DFT results

We ran HSE06 on r2SCAN geometries on an O atom (bonded to 2 Ga and 1 Zn; 3.51 Å from the defect) at an O vacancy holding two H (charge +2; as one H on metal and a hydroxyl; the missing O was bonded to 2 Ga and 1 Zn; nearest metals Ga at 1.8 Å, Ga at 1.9 Å, Zn at 2.5 Å, Zn at 3.9 Å and Ga at 3.9 Å) in a-InGaZnO4 (remark: such values missed their lab check; a learned potential made the glass) and found that its electric quadrupole coupling constant C_Q of the O-17 nucleus is 5.00 MHz.
When the F_Al–H_i pair (with F off-center) in cubic Al in Fm-3m, #225 (2.15 Å pair in a 108-site cell, first shells of 3 Al for F and 3 Al for H, 1 host atom common to both) is calculated with r2SCAN meta-GGA, the change in relaxation volume upon pair formation is -0.5 Å³, the max. displacement of a matrix atom is 0.19 angstrom, the q_Bader(F) is -1.04 e, the minimum F-Al distance is 1.93 angstrom, the displacement of F from the ideal lattice site is 1.61 angstrom and the q_Bader(H) is -0.99 e.
When Bi-doped Ge (Fd-3m, 8.1×10²⁰ cm⁻³, 1.85 at.% substitutional Bi) (periodic arrangement of neutral dopant atoms, undoped bulk r2SCAN cell dimensions, without spin-orbit coupling, E_CBM evaluated at L) is calculated with TASK on r2SCAN geometries (remark: the same calculation in HSE06 missed its lab check; the band edge that is followed isn't the host's outermost in this method), the calculated change in Eg on adding as many electrons to the undoped host in jellium is -0.014 eV.
When RuO4 adsorbed on hydroxylated monoclinic ZrO2(-111), with 4.5 bridging OH per nm² (1.33 nm² cell) is calculated with transition-state theory on HSE06-D3(BJ)//r2SCAN+rVV10 (remark: not checked against measurements; includes a rearrangement of the surface), the kB T² d ln k_des/dT for molecular desorption at 250 °C is 1.21 eV, the log10 k_des (k_des in s⁻¹) for desorption of the intact molecule at 150 °C is 2.9, the log10 k_des (k_des in s⁻¹) for desorption of the intact molecule at 250 °C is 5.7, the log10 k_des (k_des in s⁻¹) for desorption of the intact molecule at 350 °C is 7.6 and the log10 k_des (k_des in s⁻¹) for desorption of the intact molecule at 450 °C is 8.9.
We ran TASK on r2SCAN geometries on GaAs (space group F-43m) doped with 3.4×10²⁰ cm⁻³ Si occupying 1.56% of the As sublattice (neutral dopants on a regular lattice, r2SCAN cell of the dopant-free crystal, SOC off) (remark: not checked against measurements) and found that its Fermi level position below the valence band maximum of the undoped host at the same hole concentration with a jellium background is 0.151 eV.
We ran r2SCAN-D4//ωB97X-D3(BJ) on gaseous TeH(NEtMe) (name: (ethylmethylamido)hydridotellurium) (remark: not checked against measurements) and found that its IE_v is 8.10 eV, its adiabatic EA with the anion optimized to a complex of weakly interacting fragments is 0.96 eV and its VDE (anion optimizes to a loose complex of fragments) is 2.37 eV.
We ran r2SCAN ΔSCF on the metal atom (of those within 4 Å) whose 1s level changes most at interstitial H (charge +1) in amorphous In-Ga-Zn oxide (In:Ga:Zn = 2:1:1) (remark: not checked against measurements; a learned potential made the glass; without the cell's charged background, about 0.2 eV higher per unit of positive charge) and found that its avg. ΔBE(Ga 2p) (4 Ga sites, vs. mean Ga BE of the defect-free film) is 0.26 eV, its Ga 2p BE shift vs. the defect-free film's Ga mean (lowest of 4 Ga sites) is 0.07 eV and its highest gallium 2p binding-energy shift among the 4 sites occupied by gallium, with that element's mean in the defect-free film taken as zero is 0.51 eV.
When the reaction O-H* + SiH2(NEt2)2 → O-SiH(NEt2)2* + H2 (first ligand exchange) on α-cristobalite SiO2(101) at a hydroxyl coverage of 4.9 nm⁻² (one OH per silanol Si) (1.63 nm² supercell) is calculated with HSE06-D3(BJ)//r2SCAN+rVV10 with a ωB97M-V cluster correction (remark: not checked against measurements), the reactant adsorption energy (negative if bound) is -1.08 eV, the E(separated products) − E(separated reactants) is -1.90 eV, the E(adsorbed products before desorption) − E(separated reactants) is -1.92 eV and the volatile by-product desorption energy is 0.01 eV.